## Si2Cl6 adsorbed on Si-terminated Mo3Si(110) precovered with 14.8 F per nm², 1.35 nm² cell
rev-vdW-DF2 results
remark: the surface itself rearranges; the layer rearranges into a lower form than its reference; may include a further rebuilding of the surface
longest Cl-Si bond length in the adsorbate: 2.05 Å
d(Si–Si) in the adsorbate: 2.34 Å

## SiH₂Cl₂ on NbSi₂(101̄2) with Si termination and an F precoverage of 16.3 per nm², in-plane cell area 1.53 nm²
rev-vdW-DF2 results
remark: the surface itself rearranges; the layer rearranges into a lower form than its reference; it may split as it lands; may include a further rebuilding of the surface
longest Cl-Si bond length in the adsorbate: 2.04 Å
longest Si-H bond length in the adsorbate: 1.53 Å